HSE06 on r2SCAN geometries gives an O atom (bonded to 3 In and 1 Zn; 3.61 Å from the defect) at interstitial H (charge -1; as a hydroxyl; nearest metals Zn at 2.4 Å, In at 2.6 Å, Ga at 2.6 Å, In at 2.7 Å and In at 2.9 Å) in amorphous indium gallium zinc oxide with an atomic ratio of In:Ga:Zn = 3:1:1 (remark: such values missed their lab check; a learned potential made the glass; metals trap two of the electrons, and in HSE06 such forms are almost never as stable as charge +1; includes a lasting rearrangement of the glass) a C_Q (e²qQ/h) of ¹⁷O of 1.38 MHz.
r2SCAN+rVV10 gives pyridine adsorbed on hydroxylated monoclinic ZrO2(-111), with 2.3 terminal OH, 2.3 bridging OH and 2.3 H2O per nm² (coverage 0.75 per nm², intact) a shortest N-Zr bond length between adsorbate and surface of 2.45 Å and a largest change in d(C–N) from the free to the adsorbed molecule of 0.010 Å.
LC-ωPBE-D3(BJ)/SMD//B3LYP-D4 predicts that Ta–N bond cleavage in TaO(OH)2-NHTaO(OH)2 (a cluster model of an oxidized tantalum nitride surface) by HF in aqueous solution (3 further explicit waters, etchant at 1 mol/L, a path on which the metal first binds the new group) (remark: this method missed its lab check; the change with temperature is unreliable; the metal has fewer neighbors than in many solids, so may react far more easily than its film; the metal may hold too few waters; ωB97M-V's barriers on metals are below measured ones; forms with a further bridge, which can be much lower, were left out) has a log10 of the per-bond transition state theory rate in s⁻¹ at 80 °C in 1 M etchant of 4.3.
HSE06 gives N on O's site near the interface of amorphous Al2O3 on amorphous InGaZnO4 (1.4 Å into the amorphous Al2O3 from interface 2, at a site bonded to 3 Al) (remark: one site in one model; includes a wider rearrangement of the stack; not converged with the cell's size; an unsure charge correction; this method missed its lab check; includes rebonding) a configuration coordinate displacement ΔQ for the +4/0 transition of 28.9 amu^½ Å.
LC-ωPBE-D3(BJ)/SMD//B3LYP-D4 with no outer waters predicts that the aqueous half-reaction [MoO3Cl2(H2O)]²⁻ + H⁺ + e⁻ ⇌ [MoOCl2(OH)3]²⁻ (remark: the same calculation in ωB97M-V/SMD missed its lab check; the method's mean absolute error on like measurements is 0.44 V) has a standard half-cell reduction potential versus SHE of 0.26 V.
HSE06 gives Ce substituting for Ti in lead zirconium titanium oxide Pb2ZrTiO6 (R3m) (remark: this charge state isn't settled) a shortest Ce–O separation, defect charge 0 of 2.13 Å, an off-center displacement of Ce (charge state 0) of 0.05 Å, a shortest Ce–O separation, defect charge -1 of 2.24 Å, an off-center displacement of Ce (charge state -1) of 0.02 Å, a shortest Ce–O separation, defect charge -2 of 2.23 Å and an off-center displacement of Ce (charge state -2) of 0.03 Å.
r2SCAN on HSE06 geometries predicts that the Cl-Zn pair (Cl(O)–Zn(Al)) in alpha-Al2O3 (charge +1, spin 1/2, about C1 symmetry, nucleus: Zn with 3 O at 1.84 to 1.90 Å and 1 Cl at 2.41 Å, part of the defect, 2.77 Å from the atom with the most spin) has an eQV_zz/h (⁶⁷Zn) of 53.3 MHz and a N↑ − N↓ in the atom's Voronoi cell of 0.006 electrons.
LAK on r2SCAN geometries predicts that an H on metal at an O vacancy holding one H (charge +1) in amorphous In-Zn oxide (In:Zn = 1:5) (remark: such values missed their lab check, which had only other elements; a learned potential made the glass; some sites include a lasting rearrangement of the glass) has a mean magnitude of the nuclear quadrupole coupling constant C_Q of ²H over the 3 sites bonded to 3 Zn of 0.040 MHz.
HISS gives Sn substituting for Zn in zincite (ZnO) (net spin 0 μB at charge +2 and 1 μB at charge +1) (remark: this method missed its lab check) a trap level E_t − E_v (+2/+1) of 3.10 eV and a trap depth E_c − E_t (+2/+1) of 0.36 eV.
HSE06 gives Hf0.75Zr0.25O2 (polar orthorhombic Pca2₁) doped with Mg on 3.12% of the cation sublattice and charge-balanced by vacancies on 1.56% of O sites (stress-free, one quasi-random Hf23Zr8MgO63 cell) (remark: not checked against measurements) a Hill-averaged bulk modulus of 209 GPa and a Hill shear modulus, G_H of 109 GPa.
ωB97X-D3(BJ) gives the reactant complex (RC) of the protolysis MoO2Br2(g) + CH3SH(g) → MoO2(CH3S)Br(g) + HBr(g) (singlet) an entropy change from the isolated reactants at 298 K and 1 bar of -161.3 J/(mol K) and a Hirshfeld group charge Q of the atoms originating from the first reactant of -0.29 e.
rev-vdW-DF2 predicts that an ordered monolayer of the carboxylic acid C3H6O2 (R-COOH → RCOO* + ½ H2, R = ethyl) on unmodified nickel (111) (4.81 molecules per nm², 1 per cell) (remark: not checked against measurements) has a ΔE_rxn per molecule (vs uncoated surface + gas, negative if favourable) of -1.00 eV, an area-normalized reaction energy with respect to the uncoated substrate and the vapor (negative values favorable) of -4.8 eV/nm² and a surface work function prior to functionalisation of 5.37 eV.
LAK on r2SCAN geometries gives an In atom (bonded to 6 O; 3.70 Å from the defect) at interstitial H (charge -1; as H on metal; nearest metals In at 1.8 Å, In at 1.8 Å, In at 3.2 Å, In at 3.5 Å and In at 3.6 Å) in amorphous In-Zn oxide (In:Zn = 2:1) (remark: such values missed their lab check, which had only other elements; a learned potential made the glass; usually not the lowest form at this charge; includes a lasting rearrangement of the glass) an indium-115 quadrupolar coupling C_Q of -101 MHz.
RPBE on rescaled r2SCAN geometries gives OsAl intermetallic (Pm-3m) (remark: not checked against measurements) a bulk Sharvin conductance per unit area in the [10-1] direction at 300 K of 1.33 ×10¹⁵ S/m².
RPBE//rev-vdW-DF2 predicts that AlCp adsorbed on Al/Ru-terminated RuAl(110) (remark: the same calculation in rev-vdW-DF2 missed its lab check on binding energies; an adsorbate's ring lies on the surface, and has nearly left its metal) has a Gibbs adsorption energy within the harmonic approximation at 200 °C and 10 Pa of -0.20 eV, a Gibbs adsorption energy within the harmonic approximation at 300 °C and 10 Pa of 0.08 eV and a Gibbs adsorption energy within the harmonic approximation at 400 °C and 10 Pa of 0.36 eV.
r2SCAN ΔSCF gives an In atom (neighbours O at 2.10, 2.12, 2.13, 2.15, 2.18 and 2.47 Å; nearest metal Ga at 3.04 Å) in amorphous indium gallium zinc oxide with an atomic ratio of In:Ga:Zn = 1:4:1 (defect-free, quenched sample 8) (remark: not checked against measurements; a learned potential made the glass) a ΔE_B(In 3d) with respect to the pristine-film In average of -0.23 eV.
HSE06 (partly with r2SCAN force constants) + T-matrix gives Cd substituting for Si in beta-Si3N4 (P6_3/m) (charge -2) (remark: not checked against measurements; the defect's scattering is probably a little low; a charged defect's resonance can depend on the cell's size; this method makes the pure crystal's conductivity far too high) a first (lowest) phonon-scattering resonance frequency, from phase shifts, whether sharp or broad of 2.6 THz.
DD-PBE0 on HSE06 geometries gives the F-P pair (F(O)–P(Si)) in zircon (ZrSiO4) (charge -1, spin 1/2, about C1 symmetry, nucleus: P with 3 O at 1.62 to 1.65 Å, part of the defect, 3.06 Å from the atom with the most spin) (remark: this charge is never the stable one; the isotropic part lacks core polarization) an isotropic hfcc a(³¹P) of 269 MHz and a b(³¹P) (A∥ = a + 2b) of 11.3 MHz.
PBE0-D3(BJ)/SMD//B3LYP-D4 predicts that the breaking of the silicon-silicon bond in SiH2(SiH3)-SiH3 (a molecular model of silicon) by HF under aqueous conditions (1 further explicit water, etchant at 1 mol/L, associative path) (remark: this method missed its lab check) has a Gibbs free energy of the reactant complex relative to the separated reactants at 25 °C of 21.0 kJ mol⁻¹, a Gibbs free energy of the first transition state (Si-F bond formation and H transfer) relative to the separated reactants at 25 °C of 155.2 kJ mol⁻¹, a ΔG‡ measured from the separated reactants at 25 °C (TS2: Si–Si scission and H transfer) of 151.2 kJ mol⁻¹ and a ΔG of the product complex vs. separated reactants (25 °C) of -27.2 kJ mol⁻¹.
G0W0@ωB97X-D3(BJ)//ωB97X-D3(BJ) gives gaseous SnH2(OMe2) (name: (dimethyl ether)dihydridotin) (remark: not checked against measurements) a binding energy of occupied level 8, counted from the highest, with levels of like energy grouped of 17.3 eV, a binding energy of occupied level 9, counted from the highest, with levels of like energy grouped of 17.4 eV, a binding energy of occupied level 10, counted from the highest, with levels of like energy grouped of 17.8 eV, a binding energy of occupied level 11, counted from the highest, with levels of like energy grouped of 22.3 eV, a binding energy of occupied level 12, counted from the highest, with levels of like energy grouped of 24.5 eV and a binding energy of occupied level 13, counted from the highest, with levels of like energy grouped of 33.2 eV.
HSE06-D3(BJ)//r2SCAN+rVV10 predicts that the reaction O-Pd(acac)* + N2H4 → O-Pd(NHNH2)* + Hacac (co-reactant's ligand exchange; following O-H* + Pd(acac)2 → O-Pd(acac)* + Hacac; the grafted Pd is bonded to one O and one OH of the surface) on hydroxylated α-cristobalite SiO2(101) (single silanols, 4.9 OH/nm²) (1.63 nm² cell) (remark: not checked against measurements; its electronic state is in doubt) has a reaction energy from separated reactants to separated products of 1.06 eV and a gaseous product desorption energy of 1.17 eV.
transition-state theory on RPBE with PBEsol's prefactor predicts that a single Ni adatom at a densely packed step edge of Nb(110) (remark: the same calculation in r2SCAN+rVV10 missed its lab check on barriers; the slab's magnetism may be an artefact) has a hop frequency per pathway on the terrace at 25 °C of 730000 s⁻¹, a hop frequency per pathway on the terrace at 100 °C of 1.4e+07 s⁻¹, a hop frequency per pathway on the terrace at 250 °C of 4e+08 s⁻¹ and a hop frequency per pathway on the terrace at 400 °C of 2.6e+09 s⁻¹.
r2SCAN gives an O atom (bonded to 1 In and 2 Ga; 2.58 Å from the defect) at interstitial H (charge -1; as H on metal; nearest metals Ga at 1.7 Å, Zn at 1.7 Å, Ga at 2.4 Å, In at 2.9 Å and In at 2.9 Å) in amorphous In-Ga-Zn oxide (In:Ga:Zn = 3:2:1) (remark: such values missed their lab check; a learned potential made the glass; usually not the lowest form at this charge) a C_Q (e²qQ/h) of ¹⁷O of 4.76 MHz and an asymmetry parameter η of the electric field gradient tensor of 0.62.
HSE06 gives the oxygen vacancy with an added hydrogen atom near the interface of SiO2 deposited on the polar faces of GaN (2.5 Å into the amorphous SiO2 from interface 1, the Ga face, (0001), of GaN against SiO2) (remark: one site in one model; the defect moves or rebonds away from this site; the passivant doesn't stay bonded at the defect; not checked against measurements) an E_b (>0 bound) vs. interstitial H at 3.9 Å in a-SiO2, E_F = E_VBM(GaN) of -0.60 eV and a binding energy of H relative to an interstitial H 3.9 Å into the amorphous SiO2, E_F at the GaN midgap (positive = bound) of -0.44 eV.
HSE06 predicts that N on O's site next to Sr on Hf's site in HfZrO4 (Pc) (an ordered alloy, in its lowest form at each charge) (remark: not checked against measurements) has a relaxation volume of the defect with charge +1, electron chemical potential at the VBM of 14.8 Å3, a relaxation volume at charge +1, Fermi level at the bottom of the conduction band of 16.5 Å3, a linear strain dependence of the formation energy under in-plane biaxial tension on (001), defect charge +1, Fermi level pinned at the valence band edge of -175 meV/% and a dE^f/dε under [100] uniaxial tension, charge state +1, E_F = E_V of -98 meV/%.
r2SCAN gives an In atom (bonded to 5 O and 1 H; to 6 O without the defect; 2.03 Å from the defect) at an O vacancy holding one H (charge +1; as H on metal; the missing O was bonded to 2 In, 1 Ga and 1 Zn; nearest metals In at 2.0 Å, Zn at 2.1 Å, In at 2.4 Å, Ga at 3.0 Å and Ga at 3.3 Å) in amorphous In-Ga-Zn oxide (In:Ga:Zn = 1:3:2) (remark: not checked against measurements; a learned potential made the glass; without the cell's charged background, about 0.2 eV higher per unit of positive charge; with the core hole its sign may differ) an initial-state In 1s core-level shift (CLS) from the mean In binding energy in the defect-free film of 0.22 eV and a ΔE_B(In 1s, initial state) with respect to the same site in the defect-free cell of 0.52 eV.
RPBE//r2SCAN+rVV10 predicts that the reaction Zn* + 2 Cl* + H2O(g) → Zn vacancy + ZnCl(OH)(g) + HCl(g) at a top Zn atom (originally bonded to 4 Cl) on δ-ZnCl2(100) (1.82 nm² cell) (remark: r2SCAN+rVV10 missed its lab check on which materials etch) has an overall reaction energy per removed atom of 2.09 eV.
DD-r2SCAN predicts that Mg on Zn's site next to a vacancy of Zn in InGaZnO4 (P2/m) (with its cations ordered, net spin 1 μB at charge -1 and 0 μB at charge -2) (remark: one charge is never the lowest (negative U); the carrier changes its orbital on the way; from an extrapolated curve; such barriers missed their lab check, and real ones can be far lower) has a classical hole-capture energy barrier from the crossing of the configuration-coordinate curves, initial charge -2 of 0.08 eV.
HSE06 on r2SCAN geometries predicts that a Zn atom (bonded to 5 O at 1.95 to 2.46 Å) in amorphous indium zinc oxide with an atomic In:Zn ratio of 1:2 (defect-free, quenched sample 7) (remark: such values missed their lab check; a learned potential made the glass) has a C_Q(⁶⁷Zn) of 16.3 MHz.
PBEsol ΔSCF on r2SCAN geometries predicts that the F-Mg pair (F(N)–Mg(Ga)) in wurtzite GaN (P6_3mc) (charge -1, atom: N with 3 Ga at 1.88 to 1.92 Å and 1 Mg at 2.02 Å, 2.0 Å from the defect) (remark: such values missed their lab check) has a N 1s core-electron binding energy shift (ΔCEBE) relative to the pristine lattice of -1.12 eV.
r2SCAN gives bismuth impurity atoms dissolved in nickel silicide NiSi2 (Fm-3m) (rich limits set by the pure elements or spontaneous vacancies, ignoring other compounds) (remark: this method missed its lab check; this route is in doubt) an equilibrium activation energy for diffusion by the Si vacancy mechanism, relative to its most stable site (Ni-rich limit) of 0.70 eV and an activation energy for Si-vacancy-mediated diffusion at equilibrium under Si-rich conditions, referenced to the most stable site of 0.87 eV.
ωB97M-V/SMD//B3LYP-D4 gives the aqueous cleavage of the Sn-O bond of Sn(OH)3-OIn(OH)2(H2O) (a cluster model of an oxide of In, Ga, Zn or Sn, such as IGZO or ITO) by HF (3 further explicit waters, etchant at 1 mol/L, a path on which the metal first binds the new group) (remark: this method missed its lab check; the metal has fewer neighbors than in many solids, so may react far more easily than its film; the metal may hold too few waters; ωB97M-V's barriers on metals are below measured ones; forms with a further bridge, which can be much lower, were left out) a Gibbs energy of activation at 25 °C taken as the largest increase from the reactants or any preceding minimum of 53.6 kJ mol⁻¹ and a log10 of the per-bond transition state theory rate in s⁻¹ at 25 °C in 1 M etchant of 3.4.